Computed values

Q: What does LDA give for a sheet of SnSSe (remark: doubtful)?
A: The electron affinity is 5.51 eV.

Q: What does MS2 give for CsSnIClBr (Pmmm, #47) (superlattice period 1 + 1)?
A: The average volume per atom is 40.6 Å³ per atom.